Within DFT (r2SCAN), Cl on the Al site at the coincidence interface between NiAl(110) and Si-terminated 3C-SiC(111) (one solute atom per 1.16 nm², with SiC strained 1.4% and -0.6% to fit a 10:14 surface-cell match at 10.9° rotation) (remark: not checked against measurements; an idealized interface, with no sites tried inside the SiC) is found to have an E_FS^seg, bulk NiAl substitutional site to NiAl fracture surface (negative if bound) of -4.12 eV.
P on the Al site at the coincidence interface between NiAl(110) and Ta-terminated TaN(0001) in the WC structure (one solute atom per 1.51 nm², with TaN strained 1.5% and -0.6% to fit a 13:20 surface-cell match at 16.1° rotation) was studied in DFT (r2SCAN) (remark: not checked against measurements; an idealized interface, with no sites tried inside the TaN; the host has moments that may be an artifact; the conductor would break within itself first), where its E_FS^seg, bulk NiAl substitutional site to NiAl fracture surface (negative if bound) equals -1.14 eV.
substitutional P on the Al site at the NiAl(110)/Ru(0001) coincidence interface (one solute atom per 0.93 nm², with Ru strained -0.2% and -2.2% to fit a 8:15 surface-cell match at 30° rotation) was studied in DFT (r2SCAN) (remark: not checked against measurements; an idealized interface, with no sites tried inside the Ru; the conductor would break within itself first), where its E_FS^seg, bulk NiAl substitutional site to NiAl fracture surface (negative if bound) equals -1.10 eV.